attack of H3PO4 on Si(OH)3-OSn(OH)3 (a cluster representing tin silicate) that breaks the Si–O bond in water, associative pathway, 3 additional explicit waters, etchant concentration 1 mol/L
functional: PBE0-D3(BJ)/SMD//B3LYP-D4
remark: this method missed its lab check; includes the metal's uptake of water; the metal may hold too few waters; forms with a further bridge, which can be much lower, were left out
ΔG(separated reactants → adduct Int4) at 25 °C: 9.2 kJ/mol

bare GaN(10-10), reaction GeH4(g) → GeH3* + H* (dissociative adsorption; GeH3 goes to the N atom and H to the Ga atom) at two top atoms that face each other across a trough (bare Ga and bare N), in-plane supercell area 1.32 nm²
functional: HSE06-D3(BJ)//r2SCAN+rVV10
remark: r2SCAN+rVV10 missed its lab check on barriers
activation barrier from the adsorbed state: 0.28 eV
transition-state energy relative to the separated reactants: -0.29 eV
reverse barrier: 1.21 eV

amorphous SiO2 terminated with 2.1 OSiMe3 and 2.1 OH per nm², O atom (in O3; bonded to 2 O) of reacted O3 (turned into CH3O3 (with CH3 from the slab, on Si)), surface coverage 0.69 nm⁻²
functional: HSE06 ΔSCF on r2SCAN+rVV10 geometries
remark: not checked against measurements; one small patch, and a learned potential made the glass; the surface is metastable, as it has a lower form; other products may be lower; less sure, as electrons probably drifted into a level that the hole pulls down
core-level O 1s binding-energy shift relative to O bonded to 2 O in gaseous O3: -7.74 eV

reactant complex of the gas-phase protolysis Ta(N(CH3)2)5 + HCOOH → Ta(N(CH3)2)4(HCOO) + HN(CH3)2, singlet spin state
functional: PBE0-D3(BJ)//ωB97X-D3(BJ)
remark: not checked against measurements
enthalpy minus the summed enthalpies of the isolated reactants, all at 298 K: -38.6 kJ/mol

amorphous InGaZnO_x (In/Ga/Zn molar ratio 1/1/2), O atom (neighbours Zn at 1.83 Å (which has 4 O), Zn at 1.90 Å (4 O), In at 2.04 Å (5 O)), melt-quench model no. 6, without defects, 1 eV smearing, energy calibration from the experimental ZnO peak position
functional: r2SCAN with half a core hole
remark: not checked against measurements; a learned potential made the glass
σ_peak of the O K-edge absorption (single peak): 1.29 Mb

N vacancy with added OH near the interface of Al2O3 on GaN(0001), depth 1.5 Å in the GaN, Ga-polar (0001) face against Al2O3, interface 1
functional: HSE06
remark: one site in one model; the passivant doesn't stay bonded at the defect; not checked against measurements
binding energy (positive if bound) relative to a free OH radical, charge 0 before and after: 4.69 eV

aqueous [Ti(C6H4O2)(OH)(H2O)4]⁺, pentagonal bipyramidal, singlet, ligand bound by 2 phenolic O; ligand, in any protonation state: catecholate
functional: B3LYP-D4/C-PCM with 12 explicit outer waters
mean Ti–O bond length to the ligand's phenol group: 1.967 Å
average Ti–O distance to the hydroxo ligands: 1.793 Å
mean bond length ⟨Ti–O_w⟩: 2.204 Å
number of hydrogen bonds donated to outer-sphere water molecules: 8
n_HB accepted from outer-shell waters: 5

β-Ga2O3 (space group C2/m, No. 12), O-site P (P_O), O site with Ga coordination number 3 and average bond distance 1.91 Å, supercell moment 0 μB for charge +3, 1 μB for charge +2, metastable atomic arrangement for charge +3
functional: r2SCAN
remark: it has rearranged away from the named sites; one charge is never the lowest (negative U); the host also self-traps holes; such barriers missed their lab check, and real ones can be far lower
E_b,p (classical, CC diagram, q = +2 before capture): 0.05 eV

reaction of the OH⁻ anion with SiF3–OSiH3 (model compound for SiO2) that cleaves the Si–O linkage in water, associative pathway, 6 additional explicit waters, etchant concentration 1 mol/L
functional: ωB97M-V/SMD//B3LYP-D4
remark: this method missed its lab check
TS4 electronic energy for the H-transfer step referenced to the reactants at infinite separation: -101.8 kJ/mol
electronic energy ΔE of the fourth reaction intermediate (adduct) referenced to infinitely separated reactants: -113.0 kJ/mol
ΔE_elec(separated reactants → TS5, Si–O bond breaking): -107.3 kJ/mol
product complex (PC) electronic energy relative to infinitely separated reactants: -140.9 kJ/mol

ferroelectric Pca2_1 HfO2(001) film sandwiched between Mo(110) electrodes under short-circuit conditions, 8 cation planes thick, bcc Mo strained to fit the film, abrupt single-domain model, polarization counted from cubic fluorite, with 1/2 O removed and 1/2 N added for each outermost cation at its top interface, polarized toward the top interface, planes counted from the interface that the polarization points away from
functional: r2SCAN+rVV10
remark: not checked against measurements
cation ⟨q_Bader⟩ in cation layer 1: 2.44 e
cation ⟨q_Bader⟩ in cation layer 2: 2.66 e
cation ⟨q_Bader⟩ in cation layer 3: 2.66 e
cation ⟨q_Bader⟩ in cation layer 4: 2.66 e
cation ⟨q_Bader⟩ in cation layer 5: 2.66 e
cation ⟨q_Bader⟩ in cation layer 6: 2.66 e

amorphous In-Zn-O with In:Zn = 5:1, O atom (bonded to 3 In and 1 Zn; 2.63 Å from the defect) at interstitial H (charge +1; as a hydroxyl; nearest metals Zn at 2.3 Å, In at 2.4 Å, In at 2.4 Å, In at 2.6 Å and In at 3.7 Å)
functional: LAK on r2SCAN geometries
remark: such values missed their lab check; a learned potential made the glass
¹⁷O quadrupolar coupling constant C_Q: 2.67 MHz

Si, Zn–Li defect pair (Zn_Si–Li_i), charge 0, spin 1/2, about C1 symmetry, nucleus: Si with 3 Si at 2.33 to 2.37 Å, 1 Zn at 2.50 Å and 1 Li at 2.68 Å, with the most spin
functional: PBEsol on HSE06 geometries
remark: probably depends on the cell's size; the isotropic part lacks core polarization
Fermi-contact hyperfine coupling a for silicon-29: -42.9 MHz
A_dip(²⁹Si) (A∥ = A_iso + 2A_dip): -14.7 MHz

equilibrium [Sc(SO4)(H2O)5]⁺ + H2O ⇌ [Sc(SO4)(OH)(H2O)5] + H⁺ in aqueous solution, ligand, in any protonation state: sulfate
functional: ωB97M-V/SMD//B3LYP-D4 with no outer waters and a literature proton hydration energy
remark: this method missed its lab check; the method's mean absolute error on like measurements is 4.1 log units
pK_a at 25 °C: 5.4
Δ_rG° at 25 °C: 31.0 kJ/mol

rhombohedral Bi2Se3 (space group R-3m, No. 166), interstitial C atom (C_i)
functional: r2SCAN+rVV10 with HSE06 band edges
remark: a charge may not be stable; a lower state may be missing; spin-orbit coupling matters here, and is left out; this method missed its lab check
(0/-2) defect level above the top of the valence band: 0.71 eV
(0/-2) defect level below the bottom of the conduction band: 0.10 eV

amorphous InGaZnO_x (In/Ga/Zn molar ratio 3/1/1), O atom (bonded to 1 In, 1 Ga and 2 Zn; 3.01 Å from the defect) at an O vacancy holding one H (charge +1; as H on metal; the missing O was bonded to 3 In; nearest metals In at 2.0 Å, In at 2.1 Å, In at 2.3 Å, Zn at 2.8 Å and Ga at 3.3 Å)
functional: HSE06 on r2SCAN geometries
remark: such values missed their lab check; a learned potential made the glass; includes a lasting rearrangement of the glass
¹⁷O quadrupolar coupling constant C_Q: -2.28 MHz

ferroelectric orthorhombic ZrO2 (space group Pca21) with 6.25% of the anion sites occupied by S, Zr32O60S4 cell relaxed to zero stress, spatially uniform P reversal passing through the tetragonal configuration
functional: r2SCAN+rVV10
remark: the tetragonal structure is distorted
average anion displacement during polarization switching, measured against the cations: 0.730 Å
effective anion charge averaged over the switching path: -1.95 e

monoclinic ZrO2 (space group P21/c), Cl on O's site next to a vacancy of O, charge 0, spin 1/2, on the O site with 3 Zr at a mean 2.09 Å and the O site with 3 Zr at a mean 2.09 Å, about C1 symmetry, nucleus: Zr with 5 O at 2.11 to 2.34 Å and 1 Cl at 2.42 Å, with the most spin
functional: DD-PBE0 on HSE06 geometries
atomic spin population (Voronoi partitioning): 0.478 electrons

Al(C2H5)3 adsorbed on an aluminum-terminated Al3Ta(110) slab precovered with 17.9 tantalum atoms per nm², slab cell with a surface area of 1.4 nm²
functional: rev-vdW-DF2
remark: this method missed its lab check on clean surfaces; an adsorbed state may be short-lived; it may split as it lands
adsorption energy, with more negative values meaning stronger binding: -3.43 eV

gaseous TaCl4Br, name: bromotetrachlorotantalum
functional: binary-encounter-Bethe (BEB) theory on G0W0 levels//ωB97X-D3(BJ)
remark: not checked against measurements
ionization rate constant K_iz for Maxwellian electrons at T_e = 2 eV: 4.1e-16 m³/s
ionization rate constant K_iz for Maxwellian electrons at T_e = 3 eV: 4.1e-15 m³/s
ionization rate constant K_iz for Maxwellian electrons at T_e = 5 eV: 3e-14 m³/s
ionization rate constant K_iz for Maxwellian electrons at T_e = 10 eV: 1.6e-13 m³/s

O vacancy with added Se near the amorphous SiO2/amorphous InGaZnO4 interface, z = 0.8 Å into amorphous InGaZnO4, with z = 0 at interface 1
functional: HSE06
remark: one site in one model
M_tot (spin) for charge state +2: 0.00 μ_B
nearest-neighbor distance of the Se atom, to O, charge state +2: 1.866 Å
q_IAO(Se), charge state +2: 0.26 e

c-Ge (Fd-3m) containing 1.4×10²¹ V atoms per cm³ on lattice sites (3.12 at.%), periodic charge-neutral doping, pristine r2SCAN lattice constants, SOC not included, using the L-valley conduction band edge
functional: r2SCAN
remark: not checked against measurements
doping-induced energy shift of the lowest VBM sublevel, majority spin: -0.309 eV
majority-spin VB edge spectral weight in the lowest split component: 71 %
doping-induced energy shift of the second-lowest VBM sublevel, majority spin: 1.125 eV
2nd-lowest E_v sublevel spectral weight (majority spin): 9 %
majority-spin shift on doping of the third-lowest sublevel of the split valence band edge: 1.616 eV
spectral weight of the third-lowest component of the split valence band edge, spin majority: 16 %

NH3(ads) → NH2(ads) + H(ads) on Ir(111) at a PF3 precoverage of 2.9 nm⁻², slab cell with a surface area of 1.03 nm²
functional: harmonic transition-state theory on optB88-vdW//rev-vdW-DF2
remark: the same calculation in rev-vdW-DF2 missed its lab check on clean surfaces' barriers
log10 of the forward rate constant in s⁻¹ at 200 °C: 0.1
log10 of the forward rate constant in s⁻¹ at 300 °C: 2.3
log10 of the forward rate constant in s⁻¹ at 400 °C: 3.8
base-10 logarithm of the per-site reverse rate constant in s⁻¹ at 300 °C and unit coverages: 5.9

Si-Si bond oxidation step with ClO⁻(aq) for SiHF-Si on a (100)-like edge of a ten-atom cage cluster cut from bulk Si and terminated with H, explicit solvation by 3 extra waters, 1 molar etchant, oxidation in more than one elementary step
functional: PBE0-D3(BJ)/SMD//B3LYP-D4
remark: this method missed its lab check; only the oxidant's O transfer was searched, and its Cl transfer may be much faster
maximum Gibbs energy rise from the reactants or any minimum to a later transition state at 25 °C: 44.9 kJ/mol
base-10 logarithm of the per-bond Eyring rate in s⁻¹ at 25 °C and an etchant concentration of 1 mol L⁻¹: 4.9

ferroelectric LiNbO3 (space group R3c, No. 161), Li-site Re (Re_Li)
functional: DD-RSH-CAM
d_NN(Re–O) at q = +6: 1.76 Å
Re dopant offset from the lattice site at q = +6: 0.15 Å
d_NN(Re–O) at q = +5: 1.75 Å
Re dopant offset from the lattice site at q = +5: 0.16 Å
d_NN(Re–O) at q = +4: 1.85 Å
Re dopant offset from the lattice site at q = +4: 0.18 Å